{"compound": "Sr2CoTeO6", "space_group": "P2_1/c", "method": "r²SCAN+U shifted to the HSE06 gap", "direct absorption onset at α = 1 μm⁻¹ [eV]": 4.21, "calculated onset energy in excess of the band gap Eg [eV]": 0.96, "direct absorption onset at α = 10 μm⁻¹ [eV]": 4.79, "α at 589 nm (direct transitions only) [per μm]": 0.00, "maximum theoretical PV efficiency for a 0.5-micrometer-thick absorber (direct absorption only) [%]": 0.2}
{"compound": "Ca2Ni4Sb3As", "space_group": "P-4m2", "method": "r²SCAN", "wavelength at the reflectance minimum [nm]": 420, "R at the reflectance dip [%]": 33}
{"compound": "Pr2Rh3Si", "space_group": "R-3m", "method": "r²SCAN", "unscreened Drude plasma energy [eV]": 4.58, "minimum unscreened plasma energy over polarizations [eV]": 4.00, "position of the lowest plasmon resonance [eV]": 14.73, "opaque-surface solar absorptance α_sol [%]": 41, "visible light transmittance of a 10 nm film [%]": 21, "width of the energy range where the principal components of Re ε differ in sign [eV]": 0.00}
{"compound": "Na3Cm2(BO3)3", "space_group": "Amm2", "method": "HSE06", "calculated smallest direct gap [eV]": 4.82, "calculated band-gap energy (incl. SOC) [eV]": 4.50}